First-principles data

| formula | space group | system | functional | remark | result |
|---|---|---|---|---|---|
| a-In–Ga–Zn–O with cation ratio In:Ga:Zn = 2:1:2 | - | O atom (bonded to 1 In, 1 Ga and 3 Zn; 3.37 Å from the defect) at an O vacancy (charge 0; the missing O was bonded to 1 In and 2 Ga; nearest metals Ga at 1.2 Å, In at 1.9 Å, Ga at 2.1 Å, Ga at 3.3 Å and Zn at 3.4 Å) | HSE06 on r²SCAN geometries | such values missed their lab check; a learned potential made the glass; it may ionize in a larger cell | quadrupole coupling C_Q of ¹⁷O -1.19 MHz |
| OH-terminated m-HfO2(-111) (terminal OH: 2.3 nm⁻², bridging OH: 2.3 nm⁻²) | - | surface Hf atom (bonded to 6 O, and to N of the adsorbate; 1.8 Å below the adsorbate-free surface's top heavy atom; one of 2 alike) beside the adsorbed product of the step O-H* + HfCp(NMe2)3 → O-Hf(NMe2)3* + CpH, at a coverage of 0.76/nm² | r²SCAN ΔSCF on r²SCAN+rVV10 geometries | its lab check passed, but had no case like this; its calibration, in a metal, may not carry over; the product may have lower forms; less sure for a transition metal in a compound | core-level Hf 4f7/2 binding energy (from the vacuum level of the adsorbate-free surface, calibrated to one measured line) 21.30 eV |
| process TiCl3(OAc)(g) + e⁻ → TiCl2(OAc)(g) + Cl⁺(g) + 2e⁻ | - | - | ωB97M-V//ωB97X-D3(BJ) | not checked against measurements | thermochemical threshold energy at 0 K 16.02 eV |
| strontium-doped TiO2 anatase (1 Sr in place of titanium and 1 vacant oxygen site in 12 formula units) | - | most stable configuration found, fully relaxed cell, P1 symmetry | DD-PBE0 on r²SCAN+rVV10 geometries | not checked against measurements; the anatase cell is partly reconstructed | calculated band gap 4.2 eV |
| hydrogenated amorphous silicon, with 10% H (modelled as H12Si108) | - | reaction Si-Si + HF → Si-F + H-Si of one molecule with one Si-Si bond, at one 2.37 Å bond picked as typical, with the attacked Si bonded to 4 Si, and the leaving Si to 4 Si at angles of 90°, 96° and 116° to the bond | r²SCAN+rVV10 | this method missed its lab check on reaction energies; a learned potential made the glass; some cells of the glass have a lower form | reaction energy (from the free gas and the empty glass, negative if favourable) -0.47 eV |
| IrAl intermetallic | Pm-3m, no. 221 | off-center N_Ir | LAK + defect scattering theory | not checked against measurements; may not be converged with the cell's size; spin-orbit coupling would change it | residual resistivity in the dilute limit 20.7 μΩ cm per at.% |
| metal-insulator-metal stack of monoclinic (010) HfO2 with (001) TiN electrodes and an additional oxygen dose of 7.5 × 10¹⁴ atoms/cm² | - | O atom (bonded to 4 Hf at 2.06 to 2.38 Å; 4.5 Å into the monoclinic HfO2(010) from the electrode's outer plane) in a stack | PBEsol ΔSCF on r²SCAN geometries | atoms' shifts narrowly missed their lab check; one small model of the interface; the oxide's binding energies are probably too high | core-level O 1s binding energy (from the Fermi level, calibrated to one measured line) 530.94 eV |
| the gas-phase reaction Rh(OAc)3 → Rh(OAc)2 + OAc | - | - | a collision-limit estimate on r²SCAN-D4//PBE0-D3(BJ) | not checked against measurements; the program warned about an electronic state | log10 of an upper bound on the high-pressure rate constant in s⁻¹ (200 °C) -12.9; log10 of an upper bound on the high-pressure rate constant in s⁻¹ (300 °C) -7.2; log10 of an upper bound on the high-pressure rate constant in s⁻¹ (400 °C) -3.1 |